DFT results

Formula; Symmetry; System; Method; Remark; Highest optical phonon frequency at Γ [cm⁻¹]
SnHfSr₂O₆; Fm3̄m; on the lattice of Sr2HfGeO6; r2SCAN+D3(BJ)-ATM; without LO-TO splitting; 1004